Calculated properties

Within r2SCAN meta-GGA, orthorhombic GaLi3F6 [Pna21, no. 33] is found to have a shortest Li–F distance of 1.86 Å and a shortest Ga–F distance of 1.87 Å.
Within r2SCAN meta-GGA, monoclinic NbCrBa2S6 [C2/m, no. 12] is found to have a shortest Cr–S distance of 2.39 Å, a shortest Nb–S distance of 2.44 Å and a shortest Ba–S distance of 3.14 Å.